{"compound": "L12 Fe3Pt", "method": "AM05", "N(E) within ~0.2 eV of EF [states/eV per atom]": 1.098, "average Fermi velocity [10⁵ m/s]": 2.940, "spin polarisation of the electronic states near the Fermi level [%]": -64.29, "largest on-site spin moment [μB]": 2.780, "measured": "ordered moment 2.7 μB (ordered fcc, for Fe)"}
{"compound": "MnP-type tungsten phosphide", "system": "biaxially strained by +2.25% in the (001) plane", "method": "AM05", "N(E) within ~0.2 eV of EF [states/eV per atom]": 0.446}
{"compound": "IrCoGeSi", "space_group": "P2_1", "system": "+1.5% [100] uniaxial strain, lateral dimensions fixed", "method": "LAK", "remark": "doubtful", "N(E) within ~0.2 eV of EF [states/eV per atom]": 0.215}
{"compound": "MnCo4Ni3", "space_group": "P-4m2", "method": "WC", "N(E) within ~0.2 eV of EF [states/eV per atom]": 0.984, "spin polarisation of the electronic states near the Fermi level [%]": -24.34, "largest on-site spin moment [μB]": 2.923}